| compound | space group | case | theory | result |
|---|---|---|---|---|
| HfTaSe4 | P2/m | - | PBE+D3(BJ) | average volume per atom 22 Å3/atom |
| Hf2ZrTi2N5 | Cm | - | r2SCAN | near-Fermi-level density of states (DOS, window half-width ≈ 0.2 eV) 0.390 states/eV per atom |
| MgSn3Cd2O6 | P4mm | under 3 GPa | rev-vdW-DF2 | electron band mass 1.27 m_0 |
| Li2VScO4 | P2/m | - | PBE | ρ 3.727 g/cm3; mean nearest-neighbor separation 2.092 angstrom; a 5.238 angstrom; b-axis length 3.001 angstrom; c 5.242 angstrom; cell angle beta (conventional cell) 110.0 deg |